DFT results

According to hybrid DFT (HSE06), interstitial F next to interstitial H in α-quartz SiO2 in P3221 (in its lowest form at each charge) (remark: the supercell may bias an open shell's anisotropy; not checked against measurements) has a shift of the defect formation energy on -1.5% hydrostatic volume change, q = +1, Fermi level pinned at the valence band maximum of 28 meV, an E<sub>form</sub>(ε<sub>biax</sub> = -2%) − E<sub>form</sub>(ε<sub>biax</sub> = 0), (001) plane, q = +1, E<sub>F</sub> = E<sub>V</sub> of -22 meV and a formation enthalpy change of the defect in charge state +1 with uniaxial loading along [100] to -1% strain, preferred orientation, Fermi energy at the valence-band edge of -17 meV.
According to HSE06 ΔSCF on r2SCAN+rVV10 geometries, a Si atom (bonded to H and 3 N, and to O of the surface) of intact adsorbed SiH(NMe2)3 on bare, unpassivated amorphous InGaZnO<sub>4</sub> (coverage 0.86 × 10¹⁴ cm⁻²) (remark: not checked against measurements; one small patch, and a learned potential made the glass; at best metastable, as a reacted form is lower; a bond of the surface opens) has a core-level Si 2p3/2 binding-energy shift (relative to Si bonded to H and 3 N in gaseous SiH(NMe2)3) of 0.92 eV.
According to RPBE//rev-vdW-DF2, the bond-breaking step MoO<sub>2</sub>Cl<sub>2</sub>* → MoOCl<sub>2</sub>* + O* on hydrogen-precovered molybdenum (110), 5.3 H nm⁻² (cell cross-section 1.12 nm^2) (remark: it may split as it lands) has a forward activation barrier from the adsorbed reactant of 0.20 eV.
According to RPBE//r2SCAN+rVV10, the reaction Si2H6(g) → SiH3* + SiH3* (dissociative adsorption) at two bonded surface atoms (bare Ge and bare Ge) on otherwise H-covered Ge(110) (1.36 nm² cell) (remark: not checked against measurements) has a ΔE<sub>ads</sub> before reaction (negative if bound) of 0.25 eV and a reaction energy with the separated reactants as the zero of energy, to the product of -0.78 eV.
At the DFT (r2SCAN) level, an O atom (bonded to 1 In and 2 Ga; 3.38 Å from the defect) at interstitial H (charge +1; as a hydroxyl; nearest metals Ga at 2.5 Å, In at 2.7 Å, In at 3.0 Å, In at 3.3 Å and Zn at 3.5 Å) in a-InGaZnO (In:Ga:Zn = 2:1:1) (remark: such values missed their lab check; a learned potential made the glass) shows an oxygen-17 quadrupolar coupling C_Q of 4.88 MHz and a quadrupole asymmetry parameter η of 0.56.
According to HSE06-D3//r2SCAN+rVV10, BH3 adsorbed on fluorinated monoclinic HfO2(-111), with 18.3 F per nm² (coverage 0.76 per nm², intact) (remark: not checked against measurements; counts from the monomer, though the vapour can be largely dimers; the surface is metastable, as it has a lower form) has an adsorption energy, defined as E(adsorbate/surface) − E(surface) − E(free adsorbate) of -0.82 eV.
According to hybrid DFT (HSE06), the nitrogen-vacancy pair (N<sub>O</sub>–V<sub>Mg</sub>) in periclase (MgO) (lowest-energy configuration for each charge state) (remark: the supercell may bias an open shell's anisotropy; not checked against measurements) has a lowest principal elastic dipole moment at charge -2 and E<sub>F</sub> = E<sub>v</sub> (positive sign: defect expands the lattice) of 6.3 eV, an intermediate principal double-force moment of the defect (elastic dipole, positive = expansive), charge -2, Fermi level at the top of the valence band of 8.4 eV and a largest principal elastic dipole component, q = -2, Fermi level referenced to and set at the VBM (positive sign for lattice dilation) of 8.4 eV.
At the optB88-vdW//r2SCAN+rVV10 level, MoO2Cl2 adsorbed on bare (0001) face of ruthenium (simulation cell cross-section 1.01 nm²) (remark: not checked against measurements; the adsorbed molecule has a nearly broken bond) shows an adsorption energy for molecular (undissociated) adsorption, negative if favourable of -2.98 eV.
According to rev-vdW-DF2, *CH<sub>3</sub> → *CH<sub>2</sub> + *H on t-MoSi<sub>2</sub>(112) (tetragonal phase, Si-terminated) (remark: this method missed its lab check; the surface itself rearranges) has a forward activation barrier from the adsorbed reactant of 1.49 eV.
At the DFT (r2SCAN) level, the Al vacancy on Al/Lu-terminated C15 Al2Lu(110) (lowest-energy termination, no surface reconstruction) (remark: not checked against measurements; its lowest form is Al vacancy plus Al on Lu's site plus Lu on Al's site; a lower path may exist; uses lower magnetic states in which it wasn't relaxed; a lower electronic state may exist; this ideal face wouldn't be stable in equilibrium) shows a harmonic TST attempt frequency for the hop across [-110] of 26 THz and a modulus of the imaginary normal-mode frequency at the saddle-point configuration, across [-110] of 2.4 THz.
At the PBEsol (partly with r2SCAN force constants) + T-matrix and Boltzmann transport level, titanium on the silicon site (Ti<sub>Si</sub>) in beta-N<sub>4</sub>Si<sub>3</sub> (charge state 0, defect concentration 1×10²⁰ cm⁻³, orientational average) (remark: the same calculation in r2SCAN missed its lab check; this method makes the pure crystal's conductivity far too high; a defect's relative effect may be much too large) shows a phonon thermal conductivity degradation (T = 300 K) of 46 %.
According to DFT (r2SCAN), an In atom (neighbours O at 2.08, 2.19, 2.20, 2.21 and 2.25 Å; nearest metal Zn at 3.01 Å; 5.06 Å from the defect) at an O vacancy (charge +1; the missing O was bonded to 2 In and 1 Ga; nearest metals In at 1.9 Å, In at 2.0 Å, Ga at 2.8 Å, In at 3.2 Å and In at 4.0 Å) in a-InGaZnO (In:Ga:Zn = 4:1:1) (remark: not checked against measurements; a learned potential made the glass; it may ionize in a larger cell; this method's Ga and In couplings were 30 to 70% too small in two measured radicals; the isotropic part lacks core polarization; this form is never the stable one in HSE06) has a Fermi contact term for ¹¹⁵In of 94.0 MHz, a smallest-magnitude principal value of the ¹¹⁵In hyperfine tensor of 92.9 MHz, a principal value of A(¹¹⁵In) with the second-largest magnitude of 93.1 MHz and a principal value of A(¹¹⁵In) with the largest magnitude of 96.0 MHz.
At the DFT-LDA level, an uncharged 180° domain wall in an NbOI2-type monolayer of NbOBr2 (at +2% strain along the metal-oxygen chain axis with the other axis held, started within a pair of chains, two walls per 2 cells) (remark: not checked against measurements; the wall may be at a saddle, and functionals differ widely) shows a domain-wall energy per unit length (negative when stripes are favoured) of 0.88 meV/Å and a maximum polar displacement between domain walls normalized to the single-domain value of 0.97.
At the HSE06-D3(BJ)//r2SCAN+rVV10 level, the reaction GeH4(g) + Cl* → GeH3* + HCl(g) (exchange with a surface group; the two bonds swap partners) at a surface Si atom on Cl-terminated Si(001)-(2×1) (periodic surface cell, 2.36 nm²) (remark: not checked against measurements; includes a rearrangement after desorption) shows an effective energy barrier including the desorption step (largest climb from any state to any later state) of 1.80 eV.
At the r2SCAN+rVV10//rev-vdW-DF2 level, SiHI<sub>3</sub> adsorbed on Ni-terminated δ-Ni<sub>2</sub>Si(100) (axes b < a < c) (remark: the same calculation in rev-vdW-DF2 missed its lab check; some starts fell apart, so it may be short-lived) shows an energy of adsorption (negative = exothermic) of -2.61 eV and a reaction energy to form it from the gases HI, SiH<sub>4</sub> and H<sub>2</sub> of -4.71 eV.
At the r2SCAN+rVV10 level, Hf(OiPr)4 adsorbed on bare Cu(111) (0.67 intact molecules per nm²) shows a net charge of the adsorbed species by Bader partitioning of -0.07 e and a ΔΦ<sub>ads</sub> of -1.29 eV.
According to transition-state theory on r2SCAN+rVV10, one Xe atom in CH<sub>2</sub>-bridged OSG (SiCOH) with CH<sub>2</sub> at 25% of the bridging sites (modeled as Si<sub>32</sub>C<sub>16</sub>O<sub>48</sub>H<sub>32</sub>) (at the bottleneck of one simulation cell, in a ring of 8 Si, 1 C and 7 O atoms, centered 1.81 Å from the nearest atom of the unperturbed glass, shortest contact Xe–H 2.71 Å) (remark: not checked against measurements; the glass is a bond-switching model; uncertain by an order of magnitude or more; a real film may be far more permeable) has a log10(P in mol/m/s/Pa) for the given cell, dilute-gas regime, 200 °C of -27.1 and a log10(P in mol/m/s/Pa) for the given cell, dilute-gas regime, 400 °C of -23.3.
According to transition-state theory on HSE06-D3(BJ)//r2SCAN+rVV10, the reaction [C2H5O]* + MoF6 → F* + [C2H5O]MoF5 at a full inhibitor layer of ethanol (bound by EtOH + OH* → C2H5O* + H2O; 5.4 per nm²) on amorphous Al2O3 with 7.2 OH per nm² (1.11 nm² cell, gas at 10 Pa) (remark: not checked against measurements; a higher saddle may lie on the way; from a constrained structure, not a true saddle; one patch of a glass that a learned potential made; the slab has a lower form; with estimated vibrations) has a base-10 logarithm of the per-site net rate in s⁻¹ at 250 °C, assuming no competing reactions of -0.9, a base-10 logarithm of the per-site net rate in s⁻¹ at 400 °C, assuming no competing reactions of -0.9 and a base-10 logarithm of the per-site net rate in s⁻¹ at 550 °C, assuming no competing reactions of -1.0.
At the r2SCAN with HSE06 band edges level, titanium on the tungsten site (Ti<sub>W</sub>) in O<sub>3</sub>W in No. 14 (remark: less sure for a partly filled d or f shell; the host's gap is unsure; this method missed its lab check) shows a (1+/2+) charge transition level above the VBM of 0.87 eV and a (1+/2+) charge transition level below the CBM of 2.23 eV.
At the r2SCAN+rVV10 level, (Mg, Ta) co-doped rutile TiO<sub>2</sub> with 1 Mg and 2 Ta on Ti sites in 8 formula units (Imm2 symmetry, lowest in energy of the configurations tested, relaxed at zero stress, axes as in ideal rutile (a ≤ b)) (remark: this method missed its lab check; functionals disagree on how polar it is; the cell is polar, so this may be a frozen ferroelectric's response; undoped rutile TiO2 comes out much too soft) shows a soft-mode frequency (E ∥ a) of 79 1/cm, a frequency of the soft mode polarized along b of 79 1/cm, a frequency of the soft mode polarized along c of 83 1/cm, a proportion of the ionic dielectric response along a arising from the soft phonon of 0.39, a soft-mode fraction of the ionic dielectric tensor component ε<sub>ion</sub>,bb of 0.39 and a soft-mode fraction of the ionic dielectric constant along c of 0.11.
According to r2SCAN + T-matrix and Boltzmann transport, chromium on the silicon site (Cr<sub>Si</sub>) in 4H-CSi in No. 186 (4H, Si(h) site, neutral charge state, 2 unpaired electrons, defect concentration 1×10²⁰ cm⁻³, directionally averaged) (remark: this method missed its lab check; leaves out scattering by the defect's spin or reorientation) has a lattice thermal conductivity κ<sub>L</sub> at 300 K in the mass-only approximation for defect scattering of 300 W/m·K and a lattice thermal conductivity at 300 K with defect scattering from force-constant changes only of 330 W/m·K.
At the ωB97X-D3(BJ) level, gaseous MnCl(CO)3 (name: tricarbonylchloromanganese) shows a zero-point energy E<sub>ZP</sub> of 0.732 eV, a lowest harmonic vibrational frequency of 35 1/cm and a maximum harmonic wavenumber ν̃_max of 2190 1/cm.
At the ωB97M-V//ωB97X-D3(BJ) level, the gas-phase dissociative ionization e⁻ + SiH2(OiPr) → SiH2⁺ + OiPr + 2 e⁻ (remark: not checked against measurements) shows a thermochemical threshold at 0 K of 12.68 eV.
At the rev-vdW-DF2 level, CH<sub>3</sub> adsorbed on Rh(111) with a precoverage of 6.0 CO nm⁻² (cell cross-section 1.01 nm^2) (remark: this method missed its lab check on clean surfaces) shows an energy of adsorption (negative = exothermic) of -2.11 eV and a change in E<sub>ads</sub> with respect to the pristine surface (positive = less strongly bound) of 0.02 eV.